formula & space group & case & measured & functional & computed band-gap energy [eV] \\
\hline
HfRh & Pmma, No. 51 & at the lattice parameters of NbRh & unstrained HfRh (phase not stated): band gap 0 eV (a metal, no gap) & HSEsol & 0.00 \\